1. LiInSSe [I212121]: DFT-PBEsol lowest q = 0 optical phonon frequency ν_opt (minus sign if imaginary) 70.42 1/cm, average high-frequency dielectric constant 5.649, directionally averaged long-wavelength refractive index 2.377
2. monoclinic CdLi2SiSeSTe2 [Cm, #8]: DFT-PBEsol (remark: doubtful) reciprocal of the direction-averaged inverse hole effective mass 0.628 m_e
3. Rb2ZnO2 [Ibam]: DFT-r2SCAN total (electronic + ionic) dielectric constant 11
4. rhombohedral CsBrCl2 [R-3m, #166]: HISS lowest q = 0 optical phonon frequency ν_opt (minus sign if imaginary) 49.98 1/cm
5. orthorhombic tridymite (SiO2) [C222_1, #20], +1.6% uniaxial strain along [100]: non-SCC DFTB (tight binding) strain energy 0.491 meV/atom, σ_uniaxial (tensile > 0) 0.690 GPa
6. W3N [P6322]: DFT-PBEsol (remark: without LO-TO splitting) ω_max(Γ) 638 1/cm
7. tetragonal LiCs2OCl [P4/mmm, #123]: PET-MAD-S 1.6 (machine-learned potential) (remark: without LO-TO splitting) ω_max(Γ) 617 1/cm
8. WCo2Ga [P4/mmm]: DFT-HSE06 mean density of states in a window of roughly ±0.4 eV centred on E_F 0.247 states/eV per atom
9. monoclinic HfZrSe4 [C2/m, #12]: r2SCAN+rVV10 (remark: without LO-TO splitting) ω_max(Γ) 242 1/cm
10. monoclinic MnTi4Hf [C2/m, #12], -2.4% biaxial strain in the (001) plane: DFT-r2SCAN longest Hf bond length in the first coordination shell 3.130 Å, ε_zz (z normal to the (001) plane) 1.783 %
11. VF2Cl2 [P2/c], at 4.5 GPa: r2SCAN+D3(BJ) largest local spin magnetic moment μ_spin 0.905 Bohr magnetons
12. PtCo4Pd [P2/m], on the lattice of MnCo4Pd: DFT-HSE06 calculated band gap 0.0 eV